Calculated properties

formula	symmetry	case	functional	remark	result
single Rh atom on a freestanding hexagonal-phase SiO2 bilayer, pristine	-	-	HSE06+rVV10 on r²SCAN+rVV10 geometries	not checked against measurements	barrier to pass through the sheet from where it lands 0.21 eV; barrier to pass through the sheet from its deepest site 0.30 eV
isolated Si⁰–Kr⁰ atom pair	-	energies in the center-of-mass system, collision at zero impact parameter, lowest state found	scalar-relativistic LDA	not checked against measurements	distance of closest approach (at 1000 eV) 0.506 Å; distance of closest approach (at 3000 eV) 0.3312 Å
gaseous SnF2Br	-	name: bromodifluorotin	ωB97M-V//ωB97X-D3(BJ)	-	Sn 5s share of the orbital emptied by vertical ionization 33 %; Br 4p share of the orbital emptied by vertical ionization 24 %; Sn 5p share of the orbital emptied by vertical ionization 22 %; F 2p share of the orbital emptied by vertical ionization 16 %; share of the orbital emptied by vertical ionization that lies outside the free atoms' occupied shells 4 %; root-mean-square radius of the orbital emptied by vertical ionization 2.0 Å
isolated As⁰–Sb⁰ atom pair	-	lowest-energy state found, classical scattering from the repulsive branch, as a function of c.m. collision energy	scalar-relativistic LDA	not checked against measurements	momentum-transfer cross section (at 100 eV) 4.68 Å²; momentum-transfer cross section (at 300 eV) 3.00 Å²; momentum-transfer cross section (at 1000 eV) 1.69 Å²; momentum-transfer cross section (at 3000 eV) 0.882 Å²
the gas-phase dissociative electron attachment e⁻ + AlMe2(acac) → AlMe2 + acac⁻	-	acac: acetylacetonato	r²SCAN-D4//ωB97X-D3(BJ)	not checked against measurements	thermochemical threshold energy at 0 K 3.08 eV
amorphous In-Ga-Zn oxide (In:Ga:Zn = 5:1:6)	-	Ga atom (neighbours O at 1.86, 1.87 and 1.88 Å; nearest metal Zn at 2.79 Å; 1.86 Å from the defect) with the most spin in its sphere at an O vacancy (charge +1; the missing O was bonded to 1 In, 1 Ga and 1 Zn; nearest metals Zn at 1.7 Å, Ga at 1.9 Å, In at 2.7 Å, Zn at 3.3 Å and Zn at 3.3 Å)	LAK on r²SCAN geometries	a learned potential made the glass; it may ionize in a larger cell; this form is never the stable one in HSE06	net s spin on the atom (in its PAW sphere) 0.081 electrons; net p spin on the atom (in its PAW sphere) 0.088 electrons; net d spin on the atom (in its PAW sphere) 0.007 electrons
bare Mo(110)	-	surface Mo atom (bonded to 10 Mo, and to Cl of the adsorbate; level with the adsorbate-free surface's top heavy atom; one of 3 alike) beside the adsorbed product of the step SiH2Cl* → SiH2* + Cl* (earlier: SiH2Cl2 dissociates at its bond to Cl), coverage 0.89 per nm²	r²SCAN+rVV10	the product may have lower forms	shortest bond length Mo-Mo 2.66 Å; longest bond length Mo-Mo 3.14 Å; bond length Mo-Cl (to the adsorbate) 2.52 Å
Si3Ge:Te (P-4m2, [Te] = 2.5×10²⁰ cm⁻³, 2.08% of Ge sites)	-	ordered-alloy model without spin-orbit coupling, periodic arrangement of neutral dopant atoms, undoped bulk r2SCAN cell dimensions	LAK on r²SCAN geometries	not checked against measurements; its carriers are neither clearly free nor bound	shift of the valence band edge on doping (aligned at the host's cores) -0.022 eV; spectral weight kept by the valence band edge 98 %; share of the valence band edge on Te 0.5 %
free-standing Hf0.5Zr0.5O2 slab (parent phase: tetragonal P42/nmc, orientation: (101), cation layers: 5)	-	indices defined for lattice constants 3.6, 3.6, 5.2 Å, hafnium and zirconium occupying alternate planes, double-sided adsorption with 4 HF per side in a 45 Å² cell	r²SCAN+rVV10	not checked against measurements; it may have no barrier to the lower form; sensitive to the arrangement of H; only metastable; the k-mesh can miss a band edge	ionisation energy (face with the higher vacuum level) 7.38 eV; ionisation energy (face with the lower vacuum level) 7.35 eV; electron affinity (face with the higher vacuum level) 2.37 eV; electron affinity (face with the lower vacuum level) 2.34 eV; calculated band gap (counting any surface states) 5.00 eV
CuAu-type As2GaIn	-	Cu_Ga, In and Ga in alternate (001) planes (the real alloy is mostly random), charge -2, atom: Ga with 4 As at 2.43 to 2.50 Å, 4.1 Å from the defect	PBEsol ΔSCF on r²SCAN geometries	such values missed their lab check, which had only other elements; one k-point can split like atoms by about 0.3 eV	core-level Ga 2p binding-energy shift (relative to the perfect crystal) -0.49 eV
TiAlN2	I41/amd	F migration by the interstitial mechanism, at rest F takes a site of N and pushes that atom out, in the fastest direction, along [001], under 1 bar of F2, as if the solution stayed dilute and no compound formed	r²SCAN+rVV10 + harmonic transition-state theory on rescaled r²SCAN geometries and vibrations	not checked against measurements; reaching this path from the most stable site may cost more	log10 of the permeability in atoms/(m s) (100 °C) -20.1; log10 of the permeability in atoms/(m s) (400 °C) -3.2; log10 of the permeability in atoms/(m s) (800 °C) 4.7
the gas-phase dissociative ionization e⁻ + RhCp(NH3) → RhCp + NH3⁺ + 2 e⁻	-	-	ωB97M-V//ωB97X-D3(BJ)	not checked against measurements	thermochemical threshold energy at 0 K 11.11 eV